a bilayer of HfSSe (Se-Hf-S from the bottom) on SnS2 in AbC CbA stacking, sites lettered from the bottom, anions in capitals, strained to a common lattice | HSE06-D3(BJ) on r²SCAN+rVV10 geometries (remark: not checked against measurements) | electrostatic potential jump from the vacuum below to the vacuum above -18.9 mV
NiSi2 (nickel disilicide) [Fm-3m], migration of the Fe interstitial | RPBE on r²SCAN geometries (remark: not checked against measurements) | E_m (3D) 3.17 eV | transition-state solution energy of Fe, highest saddle, vs. elemental bulk Fe 3.40 eV | E_int − E_min, with E_int for the true interstitial and E_min for the lowest-energy form, on a host site 0.17 eV | migration barrier for purely interstitial diffusion, without occupying a host lattice site 3.59 eV
amorphous InGaZnO_x (In/Ga/Zn molar ratio 1/3/6), O atom (bonded to 1 In and 3 Zn at 1.92 to 2.11 Å), defect-free, quenched sample 5 | HSE06 on r²SCAN geometries (remark: such values missed their lab check; a learned potential made the glass) | ¹⁷O NMR quadrupolar coupling parameter C_Q -3.08 MHz
amorphous In-Ga oxide (In:Ga = 2:1), Ga atom (bonded to 4 O; 3.40 Å from the defect) at interstitial H (charge -1; as H on metal; nearest metals In at 1.7 Å, In at 2.7 Å, In at 2.9 Å, In at 3.3 Å and In at 3.4 Å) | LAK on r²SCAN geometries (remark: such values missed their lab check; a learned potential made the glass; usually not the lowest form at this charge; includes a lasting rearrangement of the glass) | ⁷¹Ga quadrupole coupling constant (C_Q) 15.9 MHz
interphase-boundary diffusion of Th along coincidence-matched Ir(111)/Al-terminated α-Al2O3(0001), matched at 3:1 surface cells, rotated by 30°, Al2O3 strained by -1.1% and -1.1% | RPBE (remark: the same calculation in r2SCAN missed its lab check; an idealized interface; the cell's two interfaces act on each other across the thin layer) | energy of Th in the substitutional position above its ground-state configuration there 0.73 eV | relative energy of the substitutional Th–vacancy pair on Ir sites, referenced to the most stable Th state there 0.00 eV
one Al adatom on the Se-terminated face of free-standing Janus WSSe monolayer (2H phase) | HSE06 (remark: not checked against measurements) | neutral defect formation energy referenced to fcc Al 2.79 eV
amorphous InGaZnO_x (In/Ga/Zn molar ratio 2/3/1), In atom (with a share of the trapped electrons; neighbours O at 2.09, 2.24, 2.32, 2.36 and 2.43 Å; nearest metal Ga at 2.66 Å; 1.85 Å from the defect) at an O vacancy (charge 0; the missing O was bonded to 2 In and 2 Ga; nearest metals Ga at 1.6 Å, In at 1.8 Å, In at 2.5 Å, Ga at 2.8 Å and Zn at 2.9 Å) | r2SCAN (remark: such values missed their lab check, which had only other elements; a learned potential made the glass) | ¹¹⁵In nuclear quadrupole coupling constant (C_Q) -314 MHz | EFG tensor asymmetry 0.51
lone Ti atom adsorbed on Ir(111) with both in-plane lattice constants expanded by 1.5% | transition-state theory on RPBE with r²SCAN+rVV10's prefactor (remark: not checked against measurements) | hop frequency per pathway in the easiest direction at 25 °C 350000 s⁻¹ | hop frequency per pathway in the easiest direction at 100 °C 8.9e+06 s⁻¹ | hop frequency per pathway in the easiest direction at 250 °C 3.6e+08 s⁻¹ | hop frequency per pathway in the easiest direction at 400 °C 2.8e+09 s⁻¹
silanol-terminated SiO2 (α-cristobalite, (101) face) with 4.9 single ≡Si–OH sites per nm², O atom (in C2H6O3P; bonded to C and P; one of 2 alike) of the adsorbed product of the step O-H* + PO(OMe)3 → O-PO(OMe)2* + MeOH, coverage 0.61 per nm² | r²SCAN+rVV10 (remark: the product may have lower forms) | O–C bond length 1.45 Å | O–P bond length 1.55 Å | z coordinate relative to the highest non-hydrogen atom of the slab without adsorbate 2.4 Å
Sc(N(CH3)2)2(SiH3) + SiH3N(CH3)2 product channel of the gas-phase Sc(N(CH3)2)3 + Si2H6 reaction | transition-state theory with Eckart tunneling on ωB97M-V//ωB97X-D3(BJ) (remark: not checked against measurements; overstated, as the saddle lies below the reactants) | log10 of the ratio of reaction rate to collision rate at 100 °C in the high-pressure limit -5.1 | log10 of the ratio of reaction rate to collision rate at 200 °C in the high-pressure limit -5.3 | log10 of the ratio of reaction rate to collision rate at 300 °C in the high-pressure limit -5.5 | log10 of the ratio of reaction rate to collision rate at 400 °C in the high-pressure limit -5.5
non-crystalline Ga-Zn oxide of metal composition Ga:Zn = 1:1, O atom (bonded to 1 Ga and 2 Zn; 3.50 Å from the defect) at an O vacancy with one H 2.2 Å away (charge -1; as H on metal; the missing O was bonded to 1 Ga and 3 Zn; the metals nearest to the vacant site are Zn at 1.5 Å, Zn at 1.9 Å, Zn at 2.1 Å, Ga at 2.3 Å and Ga at 3.4 Å) | r2SCAN (remark: such values missed their lab check; a learned potential made the glass; the structure isn't a minimum in HSE06; metals trap two of the electrons) | ¹⁷O NMR quadrupolar coupling parameter C_Q 4.26 MHz | EFG tensor asymmetry 0.64
4H-silicon carbide, As_Si–H_i center, on the quasi-cubic site of Si, net spin 1 μB at charge +1 and 0 μB at charge 0, in a metastable form at charge 0 | r2SCAN (remark: one charge is never the lowest (negative U); such barriers missed their lab check, and real ones can be far lower) | classical barrier for electron capture at charge state +1 (configuration-coordinate diagram) 0.64 eV | electron capture barrier from Marcus theory (initial charge state +1) 0.46 eV | classical hole capture barrier at charge 0 from the configuration coordinate diagram 0.09 eV | nonradiative hole capture barrier in the Marcus approximation, charge state 0 before capture 0.07 eV
amorphous Ga-Zn oxide (Ga:Zn = 1:2), O atom (bonded to 2 Ga and 1 Zn; 2.75 Å from the defect) at an O vacancy holding one H (charge +1; as H on metal; the missing O was bonded to 1 Ga and 2 Zn; nearest metals Ga at 1.7 Å, Zn at 2.0 Å, Zn at 2.1 Å, Ga at 3.0 Å and Zn at 3.4 Å) | HSE06 on r²SCAN geometries (remark: such values missed their lab check; a learned potential made the glass) | ¹⁷O NMR quadrupolar coupling parameter C_Q 4.97 MHz
reaction AlH3(N(CH3)3)* → AlH2(N(CH3)3)* + H* on Al/Rh-terminated RhAl(110) precovered with 15.8 Al per nm², 1.01 nm² cell | harmonic transition-state theory on rev-vdW-DF2 (remark: this method missed its lab check on clean surfaces' barriers; the surface itself rearranges; an adsorbed state may be short-lived; the barrier may be too high, as the path starts above the reactants' lowest state; may be too fast, as any rise to the separated fragments isn't counted) | log10 k_fwd (s⁻¹) at 200 °C 6.4 | log10 k_fwd (s⁻¹) at 300 °C 7.5 | log10 k_fwd (s⁻¹) at 400 °C 8.3
gas-phase dissociation CoCp(CO)(SMe2) → CoCp(SMe2) + CO | PBE0-D3(BJ)//ωB97X-D3(BJ) (remark: not checked against measurements; a ground state's spin is unsure) | BDE at 0 K 1.29 eV
OsAl [Pm-3m], Ar migration by the interstitial mechanism | r2SCAN (remark: not checked against measurements; the small cell strains the interstitial, raising its energy; the small cell strains the saddle, raising its energy) | 3D migration energy barrier E_m without zero-point correction 0.48 eV | migration energy for three-dimensional diffusion including zero-point energy 0.47 eV
CH3CH2OH* dissociation to CH3CH2O* and H* on the Rh(111) surface with 1.9 preadsorbed EtCp ligands per nm², 1.57 nm² cell | harmonic transition-state theory on optB88-vdW//rev-vdW-DF2 (remark: the same calculation in rev-vdW-DF2 missed its lab check on clean surfaces' barriers) | log10 k_fwd (s⁻¹) at 200 °C 7.3 | log10 k_fwd (s⁻¹) at 300 °C 8.1 | log10 k_fwd (s⁻¹) at 400 °C 8.7 | base-10 logarithm of the per-site reverse rate constant in s⁻¹ at 300 °C and unit coverages 7.2
loss of SiCl from cyclo[C(CH3)(SiCl)CHCHCHCH](a) to give MeCp(a) + SiCl(a) on PtSi (Si-terminated (011) surface, cell edges b < a < c) | harmonic transition-state theory on rev-vdW-DF2 (remark: this method missed its lab check on barriers; the surface itself rearranges) | log10 k_fwd (s⁻¹) at 200 °C 8.0 | log10 k_fwd (s⁻¹) at 300 °C 9.0 | log10 k_fwd (s⁻¹) at 400 °C 9.7
elementary step RuH2(PF3)4* → RuH2(PF3)3* + PF3* on Ru(0001) at an O precoverage of 7.5 nm⁻², 1.59 nm² cell | harmonic transition-state theory on rev-vdW-DF2 (remark: this method missed its lab check on clean surfaces' barriers; an earlier saddle may be higher; may be too fast, as any rise to the separated fragments isn't counted; further bonds break past the saddle) | log10 γ (reaction probability per gas-phase collision with the surface, no blocking by the layer, 300 °C) -0.4
beta-gallia, S_O–V_Ga center, on the Ga site with 4 O neighbours at a mean 1.84 Å and the O site with 4 Ga neighbours at a mean 2.01 Å, net spin 1 μB at charge +2 and 0 μB at charge +1, in a metastable form at charge +2 and +1 | r²SCAN + one-dimensional multiphonon theory with HSE06 coupling (remark: it has rearranged away from the named sites; one charge is never the lowest (negative U); the same atoms are lower as another defect; other routes probably dominate; such values missed their lab check badly, and real capture can be far faster) | electron-capture cross section of the +2 charge state at 300 K, direct multiphonon process 1.9e-15 cm²
clean wurtzite ZnO(10-10), C atom (in CH3Al; bonded to 3 H and Al) of the adsorbed product of the step AlMe2* → AlMe* + Me* (earlier: AlMe3 monomer dissociates at its bond to Me), coverage 0.75 per nm² | HSE06 ΔSCF on r²SCAN+rVV10 geometries (remark: not checked against measurements; the product may have lower forms) | C 1s photoelectron binding-energy shift ΔE_b, taking C bonded to 3 H and Al in gaseous (CH3)3Al as zero -0.62 eV
Si3N4 on the polar faces of Al0.25Ga0.75N, N atom (bonded to 3 Si at 1.65 to 1.71 Å; 4.6 Å from the defect's centre; 3.7 Å into the amorphous Si3N4 from the interface at the N face (000-1) of Al0.25Ga0.75N) at an N vacancy (charge -1; 0.8 Å into the Al0.25Ga0.75N from the interface at the N face (000-1) of Al0.25Ga0.75N) in a stack | HSE06 ΔSCF (remark: atoms' shifts narrowly missed their lab check; one small model of the interface; includes this model's interface dipole) | shift in the nitrogen 1s core-electron binding energy from its mean inside the pristine Al0.25Ga0.75N -0.55 eV
bare Ta(110), surface Ta atom (bonded to 10 Ta, and to F and S of the adsorbate; level with the adsorbate-free surface's top heavy atom; one of 2 alike) beside reacted SF6 (split into FS (on Ta) and 5 × F (on Ta)), coverage 0.81 per nm² | r²SCAN ΔSCF on r²SCAN+rVV10 geometries (remark: its lab check passed, but had no case like this; other products may be lower) | Ta 4f7/2 core-level binding energy (CLBE, Fermi-level reference, aligned to one measured peak) 22.26 eV | Ta 4f7/2 CLS relative to the substrate component 0.70 eV | Ta 4f7/2 XPS shift due to initial-state effects, measured from the substrate's own peak 0.73 eV | final-state (screening) contribution to the Ta 4f7/2 binding energy shift from the substrate line -0.03 eV
amorphous In-Ga oxide (In:Ga = 1:5), O atom (bonded to 3 Ga; 3.27 Å from the defect) at interstitial H (charge +1; as a hydroxyl; nearest metals Ga at 2.4 Å, Ga at 2.5 Å, Ga at 2.7 Å, Ga at 2.7 Å and In at 3.5 Å) | HSE06 on r²SCAN geometries (remark: such values missed their lab check; a learned potential made the glass; includes a lasting rearrangement of the glass) | ¹⁷O NMR quadrupolar coupling parameter C_Q 5.06 MHz